[DFT-HSE06] cubic Co₈N [Fm-3m] (remark: doubtful: the cells may be in different spin or electronic states, so their differences needn't come from the stated change): net magnetic moment μ = 1.55 Bohr magnetons per atom